Simulation summary

We ran DFT (r2SCAN) on intermetallic ScCd (Pm-3m) (on the lattice of AuCd) and found that its calculated band gap is 0.00 eV.
When SrZnNF (P4/nmm) is calculated with HSE06@PBE, the calculated band gap is 2.55 eV.
When AlB2As3 (P-3m1) (at 3 GPa) is calculated with r2SCAN+rVV10, the calculated band gap is 0.00 eV.
We ran DFT (r2SCAN) on MoSiC2 (P-4m2) (+3% biaxial strain in the (001) plane, other dimensions held) and found that its calculated band gap is 0.00 eV.